formula & system & functional & remark & ¹⁷O quadrupole coupling constant (C_Q) [MHz] \\
\hline
amorphous InGaZnO₄ generated with a cooling rate of 3 K/ps & O atom (bonded to 1 In, 1 Ga and 2 Zn; 2.93 Å from the defect) at interstitial H (charge +1; as a hydroxyl; nearest metals Zn at 2.4 Å, Zn at 2.5 Å, In at 2.6 Å, In at 2.8 Å and Ga at 3.3 Å) & HSE06 on r2SCAN geometries & such values missed their lab check; a learned potential made the glass & -1.74 \\
a-Ga-Zn-O (cation ratio Ga:Zn = 5:1) & O atom (bonded to 3 Ga; 2.87 Å from the defect) at an O vacancy (charge +2; the missing O was bonded to 3 Ga and 1 Zn; nearest metals Ga at 1.9 Å, Zn at 2.4 Å, Ga at 2.4 Å, Ga at 2.5 Å and Ga at 3.2 Å) & HSE06 on r2SCAN geometries & such values missed their lab check; a learned potential made the glass & 4.72 \\